First-principles data

When a 4-atom Sn cluster on bare α-Al2O3(0001) (lowest form found, unreacted with the surface) is calculated with HSE06+D3(BJ)//r2SCAN+rVV10 (remark: the same calculation in r2SCAN+rVV10 missed its lab check; the flat form isn't level), the per-atom dissociation energy of the supported cluster into isolated adatoms is 1.14 eV, the average energy per atom needed to remove all atoms of the cluster from the surface to vacuum as free atoms is 3.06 eV and the dissociation energy into adsorbed 2-atom and 2-atom clusters is 2.31 eV.